Computed values

## wurtzite zinc monoxide, Pd at the Zn position, atoms exchanged with reservoirs of the pure elements
rev-vdW-DF2 with HSE06 band edges results
remark: not checked against measurements
midgap formation energy: 4.22 eV
most stable charge state with the Fermi level at midgap: 1 e

## hydrolysis of the Si-H bond of Si(GeH$_{3}$)(OH)$_{2}$-H (SiGe cluster model) in water, associative pathway in pure water, 3 extra explicit H2O
ωB97M-V/SMD//B3LYP-D4 results
remark: this method missed its lab check
Gibbs free energy of the reactant complex relative to the separated reactants at 25 °C: 8.4 kJ/mol
ΔG(INT) vs. separated reactants (adduct, 25 °C): 89.1 kJ/mol
ΔG(separated reactants → TS2) for Si–H bond cleavage with transfer of H at 25 °C: 100.7 kJ/mol
free energy of the product complex with respect to the isolated reactants at 25 °C: -69.5 kJ/mol

## m-hafnium dioxide, complex of Mg at the Hf position and an O-site vacancy, most stable geometry for each charge state
r2SCAN meta-GGA results
remark: its two charges lie on unlike sites or axes; not checked against measurements
(0/-1) charge transition level above the VBM: 3.63 eV
linear pressure coefficient of ε(0/-1) − E$_{VBM}$: 9 meV/GPa
pressure coefficient of the (0/-1) transition level relative to the conduction band, as depth below the CBM: -3 meV/GPa

## aqueous cleavage of the Si-O bond of Si(OPO(OH)2)(OSiH3)2-OSiH3 (a cluster model of SiO2) by water (helped by H3PO4), explicit solvation by 3 further H2O, 1 mol dm⁻³ etchant, by an associative mechanism
PBE0-D3(BJ)/SMD//B3LYP-D4 results
remark: this method missed its lab check
Gibbs free energy of the reactant complex relative to the separated reactants at 25 °C: -17.0 kJ/mol
activation free energy from the separated reactants to the first transition state (Si–O bond formation) at 25 °C: 38.2 kJ/mol
G(first intermediate, adduct) − G(separated reactants) at 25 °C: 35.9 kJ/mol
G$_{rel}$ of the 2nd TS (2 H transfers, T = 25 °C, zero at isolated reactants): 34.1 kJ/mol
relative Gibbs energy of the adduct INT2 (25 °C, separated reactants as zero): 25.4 kJ/mol
Gibbs energy ΔG at 25 °C of the third intermediate (an adduct) referenced to infinitely separated reactants: 33.9 kJ/mol

## ferroelectric orthorhombic zirconium oxide, Er at the Zr position
DD-RSH-CAM results
distance between Er and its nearest neighbor O in the +1 charge state: 2.12 Å
off-center displacement of Er (charge state +1): 0.25 Å
distance between Er and its nearest neighbor O in the -1 charge state: 2.17 Å
off-center displacement of Er (charge state -1): 0.05 Å

## indium zinc oxide (amorphous, 2 In per 1 Zn), O atom (bonded to 3 In and 1 Zn at 2.03 to 2.24 Å), melt-quench model no. 2, without defects
LAK on r²SCAN geometries results
remark: such values missed their lab check; a learned potential made the glass
¹⁷O quadrupole coupling constant (C_Q): -1.78 MHz

## TiAl (P4/mmm), interstitial S, under 1 bar of S2, if no compound forms
r2SCAN meta-GGA results
remark: not checked against measurements; run without spin, though r2SCAN would give the crystal moments
log₁₀ c$_{eq}$ (dissolved S atoms per host atom, T = 100 °C): -3.6
log₁₀ c$_{eq}$ (dissolved S atoms per host atom, T = 400 °C): -4.5
log₁₀ c$_{eq}$ (dissolved S atoms per host atom, T = 800 °C): -4.8

## Ta in place of Hf paired with N in place of O at the 180° domain wall on (010) in polar orthorhombic (Pca21) HfO2, wall conserving the tetragonal pattern and polar-layer registry, q = 0 complex involving a 3-coordinate O site, at (0, 0, 0) and (0.25, -0.25, 0.25) in the paraelectric parent cell, one per 53 Å² of wall
r²SCAN on r²SCAN+rVV10 geometries results
remark: not checked against measurements
trapping energy of the defect at the domain wall, positive if attractive: 0.102 eV
magnitude of the energy change of the defect from one domain to the other: 0.476 eV

## Sb_2/α-cristobalite SiO$_{2}$(101) with 4.9 single Si–OH groups per nm², no chemical reaction with the support
rev-vdW-DF2 results
remark: the same calculation in r2SCAN+rVV10 missed its lab check
energy of the heaped or upright form less the flat-lying form: 0.07 eV

## amorphous InGaZnO$_{4}$ (a-InGaZnO$_{4}$), O atom (bonded to 1 In and 2 Ga; 2.65 Å from the defect) at an O vacancy (charge 0; the missing O was bonded to 2 In, 1 Ga and 1 Zn; nearest metals In at 1.8 Å, Zn at 1.9 Å, Ga at 2.2 Å, In at 2.7 Å and Zn at 3.2 Å)
LAK on r²SCAN geometries results
remark: such values missed their lab check; a learned potential made the glass
¹⁷O quadrupole coupling constant (C_Q): 5.58 MHz

## gas-phase reaction AlH2(OtBu) → AlH(OtBu) + H
ωB97M(2)//PBE0-D3(BJ) results
remark: not checked against measurements
bond dissociation enthalpy (BDE) at 298 K: 354.8 kJ/mol

## gallium zinc oxide (amorphous, 1 Ga per 2 Zn), Ga atom (bonded to 4 O; 3.98 Å from the defect) at an O vacancy holding one H (charge -1; as H on metal; the missing O was bonded to 2 Ga and 1 Zn; nearest metals Ga at 1.6 Å, Ga at 1.7 Å, Zn at 2.1 Å, Zn at 2.6 Å and Zn at 3.5 Å)
r2SCAN meta-GGA results
remark: such values missed their lab check; a learned potential made the glass; metals trap two of the electrons, and in HSE06 such forms are almost never as stable as charge +1
⁷¹Ga quadrupolar coupling constant C_Q: -20.0 MHz
electric-field-gradient (EFG) asymmetry η: 0.84

## Ag adatom on free-standing graphene with a F-passivated six-atom pore (one ring missing), one F on each of the 6 rim atoms
rev-vdW-DF2 on r²SCAN+rVV10 geometries results
remark: not checked against measurements
cross-layer diffusion barrier starting at the landing site: 1.93 eV

## Ir(111)-(2×2)-O (θ = 1/4, fcc sites), surface Ir atom (bonded to 2 H and 9 Ir; 1.1 Å below the adsorbate-free surface's top heavy atom) beside reacted H2 (split into 2 × H (on Ir)), at a coverage of 0.98/nm²
RPBE ΔSCF on r²SCAN+rVV10 geometries results
remark: other products may be lower
iridium 4f7/2 electron binding energy below the Fermi level after calibration against a single experimental peak: 60.51 eV
E$_{B}$(Ir 4f7/2) − E$_{B}$(substrate Ir 4f7/2): -0.30 eV

## CuAl$_{2}$ (copper dialuminide) (I4/mcm), substrate-free layer, 0.99 nm thick, parallel to the (110) plane, 9 atomic planes, both surfaces truncated at the Al plane 1.35 Å above the next Al plane, ordered array of 4.9 F adatoms per nm² on the upper surface
RPBE on rescaled r²SCAN geometries results
remark: this method missed its lab check on elements' work functions
work function Φ averaged over both faces: 4.26 eV

## an isolated pair of neutral Rb and Ag atoms, lowest electronic state found, positive if the Ag end is positive
scalar-relativistic r²SCAN results
dipole at 2.2 Å internuclear separation: -6.71 D
dipole at 2.4 Å internuclear separation: -7.08 D
dipole at 2.6 Å internuclear separation: -7.50 D

## PdBi intermetallic (P2$_{1}$/c), r2SCAN-optimized geometry with lattice parameters a < c < b
PBEsol + Boltzmann transport with a constant mean free path results
remark: the same calculation in r2SCAN missed its lab check
Hall carrier density at 295 K from the absolute value of the average Hall coefficient: 35.4 ×10²² cm⁻³
Hall mobility per nm of mean free path at 295 K: 0.120 cm²/Vs

## HfCl$_{4}$ adsorbed on GaN(0001) with 3/4 ML Cl (three Cl per four top Ga atoms), adsorbed as the whole molecule, 0.95 per square nanometre
r²SCAN+rVV10 results
remark: the slab has an unscreened polarization field; a bond of the surface opens
distortion energy of the surface on adsorption: 1.74 eV
deformation energy of the adsorbate: 1.52 eV
interaction energy between the deformed adsorbate and the deformed surface: -3.73 eV
E$_{c}$^nl contribution to E$_{ads}$: -0.49 eV
change in zero-point vibrational energy on adsorption: 0.03 eV
harmonic wavenumber of the highest-frequency adsorbate mode: 389 cm^-1

## polar orthorhombic (Pca21) HfO2 with W on 6.25% of the cation sites and compensating vacancies on 3.12% of the cation sites, stress-free, one quasi-random Hf29W2O64 cell, uniform polarization reversal through the tetragonal structure
r²SCAN+rVV10 results
remark: the tetragonal structure is distorted
average displacement of the anions with respect to the cations: 0.575 Å
effective charge of an anion over its travel: -1.93 e

## otherwise H-passivated 4H-SiC(0001), reaction SiHCl(g) → SiHCl* (addition to dangling bonds; one Si atom bonds to the bare site) at a bare Si atom, Si-H at a neighbouring site, 0.98 nm² periodic surface cell
ωB97M-V//r²SCAN+rVV10 with a CCSD(T) cluster correction results
remark: not checked against measurements
energy change on going from the separated reactants to the product: -2.16 eV

## argutite (germanium oxide), Y at the Ge position, charge state -1
HSE06 hybrid DFT results
shortest Y–O distance around Y (×2): 2.10 Å
stretching force constant between yttrium and each of its 2 nearest oxygen atoms: 10.7 eV/Å²
distance from Y to each of its 3rd to 6th closest O neighbors: 2.12 Å
k$_{stretch}$(Y–O) for the 3rd–6th nearest O: 10.1 eV/Å²

## Cu substituting for Si at the Σ5 (210)[001] symmetric tilt grain boundary in diamond-cubic Si, charge 0, one solute atom per 0.99 nm²
DFT (PBEsol) results
remark: not checked against measurements
minimum segregation energy over all sites, relative to a substitutional site in bulk Si (negative if bound): -0.72 eV

## N on O's site in amorphous In-Zn oxide (In:Zn = 1:3)
HISS results
remark: a learned potential made the glass; not checked against measurements, and a related check on crystals missed
σ of ε(+1/-1) over sites: 0.33 eV
standard deviation across defect sites of the +1/-1 thermodynamic transition level measured from the valence band edge: 0.33 eV

## gaseous LuBr⁻, anion of: lutetium monobromide
ωB97M-V//ωB97X-D3(BJ) results
remark: more diffuse functions might bind the anion more
multiplicity of the electronic ground state: 2